Calculated properties

When aqueous [MoO2(OH)(H2O)3]⁺ (octahedral, singlet) is calculated with B3LYP-D4/C-PCM with 12 explicit outer waters, the average Mo–O distance to the oxo ligands is 1.710 Å, the average Mo–O(hydroxide) bond length is 1.865 Å, the d_avg(Mo–OH₂) is 2.211 Å, the average number of HBs donated to the outer solvating waters is 7 and the mean number of HOH···solute hydrogen bonds from the outer waters is 2.3.